First-principles data

With GGA-PBEsol, we obtain for ReMoO$_{6}$ (P4/mmm) (+1% uniaxial strain along [100]) a volume per atom of 13.5 Å^3/atom.
With PBE+D3(BJ), we obtain for ordered In$_{0.5}$Ga$_{0.5}$S (Pm) an electron band mass of 0.19 m0.
With GGA-PBE, we obtain for Sn4STe3 (Pm) a volume per atom of 32.3 Å^3/atom.
With GGA-PBEsol, we obtain for RuCo$_{2}$NiSi$_{8}$ (Cmmm) (+2% biaxial strain in the (001) plane) a volume per atom of 13.5 Å^3/atom.